Simulation summary

Within rev-vdW-DF2, tetragonal MgO6Sn5 [P4mm] is found to have a volume of 18 Å³ per atom. Mn7Al2O6 [C2/m] was studied in PET-OMat-S (machine-learned potential), where its Voigt–Reuss–Hill shear modulus equals 25.01 GPa, its E_VRH equals 65.36 GPa, its ν (Hill average) equals 0.307, its vL (polycrystal) equals 4.713 km/s, its speed of sound (shear waves, polycrystal) equals 2.488 km/s and its ΘD (elastic) equals 338.5 K. monoclinic Bi3GaS3Te3 [Pm] (-1.2% equibiaxial strain in (001)) was studied in GW (G0W0 from r2SCAN), where its calculated smallest direct gap equals 1.152 eV and its median ħω of optical transitions equals 3.453 eV. Within HSE06, trigonal Sb4Se7Si [P-3m1] (lattice fixed to that of SiBi4Se7) (remark: doubtful) is found to have a calculated bandgap energy of 0.4 eV. Within rVV10, rhombohedral C6H18Cr2N12 [R-3] (at 1 GPa) is found to have a magnetic moment of 0.2 Bohr magnetons per atom. tetragonal BaO6ScTi2 [P4/mmm] (lattice fixed to that of BaLaTi2O6) was studied in PBEsol, where its D(E) averaged from about 0.2 eV below to about 0.2 eV above EF equals 0.409 states/eV per atom. Measurements on PbTe (cubic, Fm-3m) find a density of 8219 kg/m³ (300 K). hexagonal PbTe [P63/mmc] was studied in HSE06, where its lattice parameter a equals 4.529 angstrom, its c lattice constant equals 7.915 angstrom, its D_calc equals 7.909 g/cc, its mean nearest-neighbor separation equals 3.279 angstrom, its minimum first-shell distance around Te equals 3.279 angstrom and its d_max from Te to its first coordination shell equals 3.279 angstrom. monoclinic C4O6 [P21/c] was studied in rVV10, where its strong optical absorption onset E_onset at 10 μm⁻¹ equals 3.732 eV, its reflectance (589 nm) equals 8.909 %, its refractive index at 589 nm equals 1.851, its k at 589 nm equals 0.000, its refractive index at 193 nm equals 1.829 and its k at 193 nm equals 0.074. rhombohedral CdHg3S4 [R3m] was studied in r2SCAN, where its volume equals 26 Å³ per atom. Within PBEsol, rhombohedral MoN5Zr4 [R-3m] is found to have a D(E) averaged from about 0.2 eV below to about 0.2 eV above EF of 0.446 states/eV per atom. hexagonal HgTe2Zn [P63mc] was studied in WC, where its E_form equals -0.3 eV per atom. tetragonal Mn2Mo3Ni3Pt2 [P4/mmm] (-2% equibiaxial strain in (110)) was studied in MACE-MPA-0 (machine-learned potential), where its E_strain equals 10.44 meV atom⁻¹ and its mean in-plane normal stress in the tension-positive convention equals -6.377 GPa.